With r2SCAN shifted to the HSE06 gap, we obtain for YbO3H3 (space group R-3) an onset of direct absorption at 1 per μm of 5.31 eV, a calculated onset above band gap of 0.09 eV, an onset of direct absorption at 10 per μm of 5.43 eV, a direct absorption at 589 nm of 0.00 per μm and an efficiency of an ideal solar cell 0.5 μm thick by direct absorption of 0.0 %.

Calculations on Sn2La4Sb (space group I-42d) with r2SCAN meta-GGA yield a shear modulus of 27.2 GPa, a Young's modulus of 69.3 GPa, a Poisson ratio of 0.28, a density of 6.44 g/cm³, a hydrostatic bulk modulus of 51.4 GPa and a universal anisotropy index of 0.21.

Calculations on CrBeEr3S7 (space group P63) with r2SCAN meta-GGA yield a mean Bader charge (Er) of 1.99 e, a mean Bader charge (Be) of 1.68 e, a mean Bader charge (Cr) of 1.35 e and a mean Bader charge (S) of -1.28 e.

Calculations on BaMg30MnO32 (space group P4/mmm) with r2SCAN+U yield a quadrupole coupling size (Mn) of 16.1 MHz and a highest NQR line (Mn) of 4.83 MHz.